First-principles data

Within HSE06+D3(BJ), Se₃S₅ (P1) (remark: doubtful: it includes the strain energy of another functional's geometry) is found to have a mixing energy relative to Se and S in the C2/c structure of 30.66 meV atom⁻¹.